{"formula": "HfZr5N5 (hafnium zirconium nitride)", "sg": "P-1, #2", "case": "Sn at the Zr position (site 3 of 3), substituted fraction x = 1/15", "xc": "PBEsol", "ΔE_sub [eV]": 5.2}
{"formula": "mullite-type Bi2Al4O9", "case": "As at the O position (site 3 of 4), substituted fraction x = 1/18", "xc": "MS0", "remark": "doubtful: it includes the strain energy of another functional's geometry", "ΔE_sub [eV]": 8.0}
{"formula": "In7P6As", "sg": "R3m, #160", "case": "Ge at the In position (site 2 of 7), substituted fraction x = 1/21", "xc": "PBEsol", "remark": "doubtful", "ΔE_sub [eV]": 1.0}
{"formula": "Pd (palladium)", "case": "substitutional Si impurity, substituted fraction x = 1/27", "xc": "HSE06", "ΔE_sub [eV]": -2.7}
{"formula": "Zn3SSeTe", "sg": "Imm2, #44", "case": "P at the Se position, substituted fraction x = 1/5", "xc": "MACE-MPA-0 (machine-learned potential)", "ΔE_sub [eV]": 1.1}
{"formula": "Ba3ZrRu2O9", "sg": "P63/mmc", "case": "Sn substituting for Ru, 1 in 4", "xc": "LDA", "remark": "doubtful: it includes the strain energy of another functional's geometry", "ΔE_sub [eV]": -1.0}
{"formula": "Pd-Cu-Sn compound Pd2CuSn", "sg": "P4/mmm, #123", "case": "Ga at the Sn position, substituted fraction x = 1/8", "xc": "PET-OMAD-S (machine-learned potential)", "ΔE_sub [eV]": -0.3}
{"formula": "Mg-Ir-Pt-Al compound Mg4IrPtAl2", "sg": "P-6m2, #187", "case": "Ag at the Pt position, substituted fraction x = 1/4", "xc": "r2SCAN", "remark": "doubtful", "ΔE_sub [eV]": 2.4}
{"formula": "In3AlAsSb3", "sg": "P3m1", "case": "Sn substituting for Al, 1 in 4", "xc": "HSE06", "ΔE_sub [eV]": 0.7}
{"formula": "AgIn3Sn2S8 (silver indium tin sulfide)", "sg": "R3m, #160", "case": "Te at the S position (next to 1 Ag, 2 In and 1 Sn), substituted fraction x = 1/16", "xc": "PET-OMAD-S (machine-learned potential)", "ΔE_sub [eV]": 0.7}
{"formula": "Pt6Cu5", "sg": "P1", "case": "Mn substituting for Cu (site 4 of 5), 1 in 15", "xc": "r2SCAN", "ΔE_sub [eV]": -1.1}
{"formula": "AgCuAl2Te4 (silver copper aluminum telluride)", "sg": "I-4, #82", "case": "Bi at the Te position, substituted fraction x = 1/16", "xc": "optB88-vdW", "remark": "doubtful: it includes the strain energy of another functional's geometry", "ΔE_sub [eV]": 1.6}